Calculated properties

amorphous mixed oxide of indium, gallium and zinc in the atomic proportions 4:2:3, O atom (bonded to 2 In and 1 Ga at 1.83 to 2.17 Å), non-defective cell, melt-quench realization 1 | HSE06 on r2SCAN geometries (remark: such values missed their lab check; a learned potential made the glass) | C_Q(¹⁷O): 4.80 MHz
amorphous mixed oxide of indium, gallium and zinc in the atomic proportions 4:1:1, O atom (bonded to 2 In and 2 Ga; 3.42 Å from the defect) at an O vacancy (charge +2; the missing O was bonded to 3 In and 1 Ga; nearest metals Ga at 2.1 Å, In at 2.5 Å, In at 2.5 Å, In at 2.6 Å and Zn at 2.8 Å) | HSE06 on r2SCAN geometries (remark: such values missed their lab check; a learned potential made the glass) | C_Q(¹⁷O): 3.55 MHz
amorphous InGaZnO4 of low density (5.24 g/cm³), O atom (bonded to 2 In, 1 Ga and 1 Zn; 3.44 Å from the defect) at interstitial H (charge -1; as H on metal; nearest metals Zn at 1.8 Å, In at 1.9 Å, In at 2.8 Å, Ga at 2.8 Å and In at 3.1 Å) | HSE06 on r2SCAN geometries (remark: such values missed their lab check; a learned potential made the glass; usually not the lowest form at this charge; the sign means little, as η is near 1) | C_Q(¹⁷O): -2.41 MHz
amorphous mixed oxide of indium, gallium and zinc in the atomic proportions 1:3:2, O atom (of a hydroxyl; neighbours Ga at 1.96 Å (which has 5 O), Zn at 2.21 Å (5 O); H at 0.966 Å; 0.97 Å from the defect) at interstitial H (charge -1; as a hydroxyl; nearest metals Ga at 2.4 Å, Zn at 2.6 Å, In at 2.9 Å, Zn at 3.0 Å and Zn at 3.0 Å) | DFT-r2SCAN (remark: such values missed their lab check; a learned potential made the glass; metals trap two of the electrons, and in HSE06 such forms are almost never as stable as charge +1; includes a lasting rearrangement of the glass; the sign means little, as η is near 1) | C_Q(¹⁷O): -7.16 MHz | η (EFG): 0.98